## triclinic As3Cd3Hg3Se12SnTl [#1], (1-10)-oriented surface
r2SCAN+rVV10 results
remark: may be polar
E_surf: 0.50 J/m^2

## Tl4TiSnO6 [P21/c]
r2SCAN+U results
rigidity modulus: 19 GPa
E-modulus: 47 GPa

## tetragonal GaHg2Mg5 [#140], (110)-oriented surface
r²SCAN results
E_surf: 0.75 J/m^2

## BeWO4 [I41/amd]
r²SCAN results
ρ_calc: 7.91 g/cm^3
energy above the lowest-energy combination of other phases: 97 meV/atom
cohesive energy (E_coh): 6.29 eV/atom

## trigonal DyMg2S3 [#164]
r2SCAN+rVV10 results
ΔR between polarizations at 1550 nm: 79 points

## Ca10Se3F16 [Pmm2]
r²SCAN results
rigidity modulus: 34 GPa
E-modulus: 88 GPa

## rhombohedral ordered Cs0.5K3.5Br [#166]
r²SCAN results
net magnetic moment μ: 0.00 μ_B/atom

## cubic HfMo2 [#227], (100)-oriented surface
r²SCAN results
E_surf: 2.94 J/m^2